When Sr2HfZrO6 [I4/m] is calculated with MACE-MPA-0+D3(BJ) (machine-learned potential), the heat of formation is -3.6 eV per atom.
When a two-dimensional (2D) nanosheet of SnPt2S2Te3Se is calculated with DFT-PBEsol, the heat of formation is -0.3 eV per atom.